Computed values

MnAg₂SeO₆ [No. 146], UUD spin structure by HSE => computed band gap 1.77 eV
PdBaO₃ [No. 194] by GGA-PBEsol => energy of formation -1.51 eV/atom
CrCdKBr₆ [No. 149], under biaxial strain of -0.5% in the (0001) plane by GGA-PBEsol => volume 32.0 Å³/atom
Ni₃Hf₄ [No. 191], using the Ta₄Ni₃ cell parameters by BEEF-vdW => density of states within about 0.2 eV of the Fermi level 0.677 states/eV per atom